Calculated properties

compound & space group & method & lowest Γ-point optical phonon frequency (PBEsol, negative if imaginary) [1/cm] & PBEsol maximum zone-center phonon frequency without the nonanalytic term [1/cm] & PBEsol-calculated frequency of the lowest-lying cell-doubling phonon (negative for an unstable mode) [1/cm] & PBEsol minimum phonon frequency ω_min (negative if imaginary, otherwise set to 0) [1/cm] & ω_max (PBEsol phonons) [1/cm] \\
\hline
InAu2Pr & Fm-3m & PBEsol, harmonic & 67 & 128 & -8 & -8 & 144 \\